Calculated properties

When FeGe3 in P-1 is calculated with LDA (remark: doubtful: it includes the strain energy of another functional's geometry), the ΔEf is -0.09 eV atom⁻¹.

We ran BEEF-vdW on Cu at the Co position (Cu_Co) in A15 V3Co (1 of 8 replaced) and found that its substitutional energy is 1.04 eV.

When a neutral Cu vacancy in Pd4CuSn in C2/m (36-atom cell) is calculated with r2SCAN, the mean outward displacement of first-shell atoms from the defect site is -0.008 Å and the maximum host-atom displacement is 0.081 Å.

When neutral antisite Nb on the Co sublattice (Nb_Co) (site 6 of 6) in Nb3MoCo8 in Cm (36-site supercell) is calculated with PBEsol, the mean outward displacement of first-shell atoms from the defect site is 0.074 Å and the maximum host-atom displacement is 0.128 Å.

When ZrSe2I2 in P-1 is calculated with BEEF-vdW, the cell volume per atom is 35.8 A^3/atom.

We ran TASK on a two-dimensional crystal of CdSnSCl2 in Cmcm (2-layer) and found that its computed Eg (direct) is 3.792 eV.

When Al at the Ga position (Al_Ga) (8-fold site) in MgNi4Ga3 in R-3m (1 of 12 replaced) is calculated with HSE06, the density of states within about 0.4 eV of the Fermi energy is 0.300 states/eV per atom.

When HfCoGe2 in P4/nmm is calculated with PBEsol, the elastic constant C33 is 200.9 GPa, the elastic constant C44 is 103.2 GPa, the Poisson's ratio νH in the Hill approximation is 0.256, the polycrystalline P-wave velocity is 4.985 km s⁻¹, the speed of sound (shear waves, polycrystal) is 2.854 km s⁻¹ and the θD from elastic constants is 380.2 K.